crystal, symmetry, method, ΔE_f [eV per atom]
Cs₂Ge₄O₉ (cesium tetragermanate), "P6₃/m, hexagonal", r²SCAN, -1.9